Simulation summary

| Crystal | Space group | Method | Remark | Result |
|---|---|---|---|---|
| MgZnS2 | R3m | DFT (r2SCAN) | signs depend on the cell's orientation | d22 (SHG) 5.21 pm/V; d33 (SHG) -3.53 pm/V; d31 (SHG) 2.57 pm/V |
| CaSb2F12 | C2 | DFT (r2SCAN) | signs depend on the cell's orientation | d22 (SHG) -0.16 pm/V; d16 (SHG) 0.16 pm/V; d23 (SHG) 0.00 pm/V; d14 (SHG) 0.00 pm/V |
| Mg2Ge2As3P | C2 | DFT (r2SCAN) | signs depend on the cell's orientation | d16 (SHG) -84.6 pm/V; d23 (SHG) 81.3 pm/V; d14 (SHG) 64.2 pm/V; d22 (SHG) 4.13 pm/V |
| HfP2Se6 | R3 | DFT (r2SCAN) | signs depend on the cell's orientation | d22 (SHG) -8.56 pm/V; d33 (SHG) 2.98 pm/V; d11 (SHG) 0.84 pm/V; d31 (SHG) -0.67 pm/V |
| BaGa2Sb2O7 | R32 | DFT (r2SCAN) | signs depend on the cell's orientation | d11 (SHG) -2.93 pm/V |
| MgS (magnesium sulfide) | R3m | DFT (r2SCAN) | signs depend on the cell's orientation | d33 (SHG) 0.95 pm/V; d31 (SHG) -0.75 pm/V; d22 (SHG) -0.40 pm/V |
| BaNb2F12 | P1 | DFT (r2SCAN) | signs depend on the cell's orientation | d33 (SHG) 0.40 pm/V; d22 (SHG) -0.25 pm/V; d32 (SHG) 0.16 pm/V; d16 (SHG) 0.10 pm/V; d13 (SHG) 0.09 pm/V; d23 (SHG) -0.09 pm/V |
| SrLa2ZrO6 | R3 | DFT (r2SCAN) | signs depend on the cell's orientation | d11 (SHG) 1.25 pm/V; d31 (SHG) 1.02 pm/V; d33 (SHG) -0.49 pm/V; d22 (SHG) 0.04 pm/V |